HSEsol predicts that orthorhombic ordered W0.75Mo0.25N (Pmn21) has a density of electronic states g(E) within roughly 0.4 eV on either side of the Fermi level of 0.441 states/eV per atom.

PBEsol gives the As_Sb defect in orthorhombic CaPtSb (Pnma) (12.5% As doping) a density of electronic states g(E) within roughly 0.4 eV on either side of the Fermi level of 0.386 states/eV per atom.

PBEsol gives the Va_Co[0] defect in rhombohedral Y2CoNiO6 (R-3) (periodic cell with 40 atoms) (remark: doubtful: the moment doesn't fit the electron count, so bands are partly filled on this k-mesh) a density of electronic states g(E) within roughly 0.4 eV on either side of the Fermi level of 0.407 states/eV per atom, a near-EF spin polarization of -25.49 %, a net magnetic moment of the simulation cell (spin only) of 4.559 Bohr magnetons and a maximum spin magnetic moment on a single atom of 0.873 Bohr magnetons.

LDA gives the Bi_Sn defect in rhombohedral SnSbAs2 (R3m) (14.3% Bi doping) a density of electronic states g(E) within roughly 0.4 eV on either side of the Fermi level of 0.398 states/eV per atom.

r²SCAN+SOC gives rhombohedral ordered Ta0.875Nb0.125C (R-3m) a density of electronic states g(E) within roughly 0.4 eV on either side of the Fermi level of 0.305 states/eV per atom.

HSE06 predicts that cubic Ti6PtSn (Pm-3) has a density of electronic states g(E) within roughly 0.4 eV on either side of the Fermi level of 0.588 states/eV per atom.

rev-vdW-DF2 gives ZrTiPt2Si2 (Pmc21) a density of electronic states g(E) within roughly 0.4 eV on either side of the Fermi level of 0.378 states/eV per atom.

optB88-vdW predicts that FePd6Zn5 (C2/m) has a density of electronic states g(E) within roughly 0.4 eV on either side of the Fermi level of 0.425 states/eV per atom, a near-EF spin polarization of -43.88 % and a maximum spin magnetic moment on a single atom of 3.149 Bohr magnetons.

PBEsol+SOC gives the Mg_Sn defect in tetragonal BaNi2SnSb (P4/nmm) (25% Mg doping) a density of electronic states g(E) within roughly 0.4 eV on either side of the Fermi level of 0.784 states/eV per atom.

PBEsol gives the Va_Pt[0] defect in rhombohedral BaRhPt2Ga4 (R-3m) (periodic cell with 32 atoms) a density of electronic states g(E) within roughly 0.4 eV on either side of the Fermi level of 0.413 states/eV per atom.

LDA predicts that the Nb_V defect (next to 1 S and 5 Se) in monoclinic Mo2V2S5Se3 (Pm) (1 in every 4 substituted) has a density of electronic states g(E) within roughly 0.4 eV on either side of the Fermi level of 0.541 states/eV per atom.

MS0 gives the C_N defect (next to 1 Cr, 1 Ti and 4 W) in tetragonal TiWCr2N2 (P4mm) (1 in every 8 substituted) a density of electronic states g(E) within roughly 0.4 eV on either side of the Fermi level of 0.392 states/eV per atom.

PBEsol gives the O_i[0] defect in rhombohedral La6SnO12 (R-3) (periodic cell with 38 atoms) a density of electronic states g(E) within roughly 0.4 eV on either side of the Fermi level of 0.809 states/eV per atom.

BLYP gives the Zn_W defect (8-fold site) in monoclinic W2As3 (C2/m) (1 in every 12 substituted) a density of electronic states g(E) within roughly 0.4 eV on either side of the Fermi level of 0.416 states/eV per atom.

r2SCAN gives the Al_Sn defect (next to 4 Hf, 4 Nb and 1 Zr) in tetragonal HfZrNb2Sn2 (I4mm) (1 in every 10 substituted) a density of electronic states g(E) within roughly 0.4 eV on either side of the Fermi level of 0.593 states/eV per atom.

BEEF-vdW gives orthorhombic Y3ZnN (Pnma) (remark: doubtful: the average over energy may be far from the value at the Fermi level itself, and can even change the other way) a density of electronic states g(E) within roughly 0.4 eV on either side of the Fermi level of 0.393 states/eV per atom.

GFN1-xTB (tight binding) gives Ca substituting for Nb in 2H-NbS2 (P63/mmc) (1 in 8) a density of electronic states g(E) within roughly 0.4 eV on either side of the Fermi level of 0.881 states/eV per atom.

r2SCAN gives orthorhombic Ti4Nb4Mo7Pb (Imma) (far configuration) a density of electronic states g(E) within roughly 0.4 eV on either side of the Fermi level of 0.939 states/eV per atom.

HSE06 predicts that the Co_Pt defect in tetragonal PtNi3CuAl3 (P4mm) (1 in every 4 substituted) has a density of electronic states g(E) within roughly 0.4 eV on either side of the Fermi level of 0.306 states/eV per atom.

PBEsol gives the Va_Ti[0] defect in tetragonal YTi2Al4 (I4/mmm) (periodic cell with 28 atoms) a density of electronic states g(E) within roughly 0.4 eV on either side of the Fermi level of 0.925 states/eV per atom.

HSE06 gives the Va_Ga[0] defect (site 3 of 4) in tetragonal La2NiGa10 (I4/mmm) (periodic cell with 26 atoms) a density of electronic states g(E) within roughly 0.4 eV on either side of the Fermi level of 0.240 states/eV per atom.

PBEsol predicts that tetragonal Fe2NiB2 (P4/mbm) has a density of electronic states g(E) within roughly 0.4 eV on either side of the Fermi level of 0.806 states/eV per atom, a near-EF spin polarization of -15.90 % and a maximum spin magnetic moment on a single atom of 1.454 Bohr magnetons.

r2SCAN gives the Va_As[0] defect in hexagonal Ca6NiAs2 (P-62m) (periodic cell with 27 atoms) a density of electronic states g(E) within roughly 0.4 eV on either side of the Fermi level of 0.468 states/eV per atom.

LDA predicts that trigonal In2GaTe3 (P-3m1) (remark: doubtful) has a density of electronic states g(E) within roughly 0.4 eV on either side of the Fermi level of 0.447 states/eV per atom.